Calculated properties

Task: estimate the r2SCAN meta-GGA result for molybdenum diphosphide in C2/m, #12 (+3% equibiaxial strain in (001)).
Answer: density of states within about 0.2 eV of the Fermi level 0.309 states/eV per atom, energy relative to the unstrained cell 26.42 meV/atom and mean in-plane stress, positive in tension 8.993 GPa